formula & system & method & shortest Al bond length at the most stable site at the domain wall [Å] & QB(Al), lowest-energy site at the wall [e] & distance from Al to its nearest bonded neighbour in the preferred domain [Å] & Al Bader charge in the more stable domain [e] \\
\hline
180° domain wall on (100) in ferroelectric orthorhombic Pca2_1 HfO₂ with Al substituted for Hf at the wall & tetragonal mode in phase across the wall, in-register polar layers, -1 charge state, defect position (0.5, 0, 0.5) in nonpolar parent cell units, one defect every 51 Å² of wall & r²SCAN+rVV10 & 1.83 & 2.59 & 1.89 & 2.59 \\